Simulation summary

β-gallium oxide in C2/m, No. 12, (Sn_Ga + V_Ga) complex, charge -2, on the Ga site with 4 O at 1.84 to 1.87 Å | r2SCAN (remark: such values missed their lab check, which had only other elements) | initial-state Ga 2p binding-energy shift from the perfect crystal (mean over 4 atoms 2.9 Å from the defect's centre): -0.58 eV | initial-state Ga 2p binding-energy shift from the perfect crystal (mean over 3 atoms 3.4 Å from the defect's centre): -0.55 eV | initial-state Ga 2p binding-energy shift from the perfect crystal (mean over 2 atoms 5.0 Å from the defect's centre): -0.86 eV
monoclinic IGZO in P2/m, No. 10, Ga_In defect, Ga and Zn ordered in rows, charge 0, on the In site with 6 O at 2.17 to 2.23 Å | r2SCAN (remark: such values missed their lab check, which had only other elements) | initial-state Ga 2p binding-energy shift from the perfect crystal (one atom 0.0 Å from the defect's centre): 0.04 eV | initial-state In 3d binding-energy shift from the perfect crystal (mean over 2 atoms 3.2 Å from the defect's centre): 0.07 eV | initial-state In 3d binding-energy shift from the perfect crystal (mean over 4 atoms 3.3 Å from the defect's centre): 0.05 eV | initial-state Zn 2p binding-energy shift from the perfect crystal (mean over 2 atoms 3.5 Å from the defect's centre): 0.04 eV